tetragonal AgI (P4/nmm)
functional: HSE06 with spin-orbit coupling
excess of the least direct gap over the band gap by HSE06 with spin-orbit coupling: 0.00 eV
narrowing of HSE06's band gap by spin-orbit coupling: 0.32 eV